Calculated properties

## TaTeSe (R3m)
optB86b-vdW results
crystal density: 8.78 g/cm³
energy relative to competing phases: 32 meV per atom
total density of states (TDOS) at E_F: 0.98 per eV per atom